Calculated properties

## Ta [Im-3m]
PBE results
mean density of states in a window of roughly ±0.2 eV centred on E$_F$: 1.351 states/eV per atom
mean Fermi speed: 5.886 10⁵ m/s
Hill-averaged shear modulus G$_H$: 65.44 GPa
E$_{VRH}$: 176.6 GPa
elastic stiffness constant C$_{11}$: 264.0 GPa
elastic stiffness constant C$_{12}$: 160.7 GPa
expt.: shear modulus 69.2 GPa (bcc, polycrystal, 298 K), Young's modulus 185.7 GPa (bcc, polycrystal, 298 K), C11 267 GPa (bcc, single crystal, 298 K), C12 154.5 GPa (bcc, 298 K)

## ScBiAl$_2$O$_6$ [R3], -1.6% strain applied along the [0001] axis
PBE results
m$_h$* (harmonic average over directions): 1.586 m0
strain-induced change in total energy: 1.987 meV atom⁻¹
applied uniaxial stress (σ > 0 for tension): -3.413 GPa